With PET-OMat-S (machine-learned potential), we obtain for ordered Ga<sub>0.75</sub>Al<sub>0.25</sub>As [#38] (at p = 6 GPa) a lowest zone-center optical phonon frequency (negative if imaginary) of 45.01 cm^-1. Calculations on TaCuAl2 [I4/mmm] with EAM (force field) (remark: doubtful: it relaxed to a cell whose proportions differ from the given one's by over 8%) yield an atomic volume of 15 Å^3/atom. With DFT-PBEsol, we obtain for Al<sub>3</sub>P<sub>2</sub>As [#44] an E<sub>f</sub> of -0.5 eV atom⁻¹. Calculations on NiAs-type MoN with DFT-PBE yield a lattice parameter along the a axis of 2.858 Å, a lattice parameter c of 5.689 Å, a density of 9.074 g/cm^3, an average distance from each atom to its closest neighbor of 2.178 Å, a smallest first-neighbour distance of nitrogen of 2.178 Å and a distance from nitrogen to the furthest atom in its first coordination sphere of 2.178 Å. In experiments on MoN (hexagonal), the density is 9.2 g/cm³ (298 K). Calculations on L12 Pt<sub>3</sub>Cu [#221] (strained +1.2% in shear between [110] and [001]) with DFT-PBEsol (remark: doubtful) yield an average v<sub>F</sub> of 4.031 10⁵ m/s. Calculations on Zn<sub>2</sub>CdSe<sub>3</sub> [#156] with GW (G₀W₀@PBE) yield a calculated energy gap of 1.7 eV. Calculations on NaKGeF<sub>6</sub> [#216] (-1% biaxial strain parallel to (001)) with PET-MAD-S 1.6+D3(BJ) (machine-learned potential) yield a strain energy E<sub>s</sub> of 0.907 meV/atom and a mean in-plane normal stress in the tension-positive convention of -1.062 GPa. Calculations on Mn<sub>3</sub>SO<sub>6</sub> [#148] with DFT-PBE (remark: not the ground state) yield a net magnetic moment μ of 1.5 μ_B/atom. With DFT-PBEsol, we obtain for B2 AgSc a density of states N(E) averaged over approximately E<sub>F</sub> ± 0.2 eV of 0.833 states/eV per atom and an average v<sub>F</sub> of 4.490 10⁵ m/s. With BLYP, we obtain for Bi<sub>2</sub>Ti<sub>2</sub>Sr<sub>2</sub>OF<sub>2</sub> [#139] an E<sub>f</sub> of -2.2 eV atom⁻¹. Calculations on Fe<sub>2</sub>Se<sub>3</sub>O<sub>9</sub> [#176] (+3% axial strain in the [0001] direction) with LDA+U (remark: not the ground state) yield a largest on-site spin moment of 4.244 μ_B. Calculations on AsI<sub>3</sub> [#148] (at p = 2 GPa) with r²SCAN+D3(BJ) (remark: doubtful) yield an orientationally averaged effective hole mass (harmonic average) of 0.774 m₀. With DFT-PBE, we obtain for B32 GaLi (remark: doubtful) a density of states N(E) averaged over approximately E<sub>F</sub> ± 0.2 eV of 0.128 states/eV per atom. Calculations on AuIn2Sn2 [I4/mmm] with optB88-vdW yield a density of states N(E) averaged over approximately E<sub>F</sub> ± 0.2 eV of 0.468 states/eV per atom. Calculations on VNbO<sub>5</sub> [#31] (-2% axial strain in the [010] direction) with PET-OMat-S (machine-learned potential) yield a strain energy E<sub>s</sub> of 1.586 meV/atom and a uniaxial stress σ (positive in tension) of -1.988 GPa. Calculations on ReMoS<sub>4</sub> [#164] with DFT-PBE (remark: doubtful: it includes the strain energy of another functional's geometry) yield an E<sub>f</sub> of -0.6 eV atom⁻¹. With DFT-PBEsol, we obtain for MnSiN<sub>2</sub> [#8] (-4.5% axial strain in the [001] direction) a largest on-site spin moment of 1.843 μ_B, a strain energy E<sub>s</sub> of 30.42 meV/atom and a uniaxial stress σ (positive in tension) of -22.71 GPa. With AM05, we obtain for ordered Hf<sub>0.25</sub>Zr<sub>0.75</sub>N [#166] (-1.5% axial strain in the [0001] direction) a density of states N(E) averaged over approximately E<sub>F</sub> ± 0.2 eV of 0.291 states/eV per atom. With DFT-PBE, we obtain for IrHfCaSrO<sub>6</sub> [#82] (+2.25% axial strain in the [100] direction) a net magnetic moment μ of 0.1 μ_B/atom. With DFT-PBE, we obtain for ReWSe<sub>4</sub> [#187] (remark: doubtful: it includes the strain energy of another functional's geometry) an E<sub>f</sub> of -0.3 eV atom⁻¹. Calculations on Ga8P5As3 [Pm] (+1% biaxial strain in the (100) plane) with DFT-PBE yield a strain energy E<sub>s</sub> of 2.028 meV/atom and a mean in-plane normal stress in the tension-positive convention of 1.530 GPa. With PBEsol0, we obtain for Cu2InGaS4 [I-4] (-1.5% biaxial strain in the (001) plane) a calculated min. direct gap of 2.115 eV. Calculations on NbSiC<sub>2</sub> [#186] with rVV10 yield a density of states at the Fermi level of 0.466 states/eV per atom. With AM05, we obtain for B1 LaP (strained +1.2% in shear between [110] and [001]) (remark: doubtful) a density of states N(E) averaged over approximately E<sub>F</sub> ± 0.2 eV of 0.119 states/eV per atom.